Calculated properties

With r2SCAN+U+rVV10, we obtain for the (01-15) surface of SrNiO3 (R32) (no spin) (remark: may be polar) a γ_surf of 1.60 J/m2.
With r2SCAN+rVV10, we obtain for ordered Rb0.5Li0.5NbSe2 (P-3m1) a formation energy of -1.20 eV/atom.
Calculations on AsSSc (P3m1) with GGA-PBEsol yield a logarithmic average phonon frequency ω_log of 19.8 meV, a λ_L (clean limit) of 91 nm, a superconducting coherence length in the clean limit of 531 nm, a relative width of the superconducting gap distribution on the Fermi surface of 131 % and a λ⟨ω²⟩ of 250 meV².
With r2SCAN, from the optical spectrum, we obtain for Ba4Bi2O12PbSb (R-3) an intraband plasma frequency of 2.18 eV.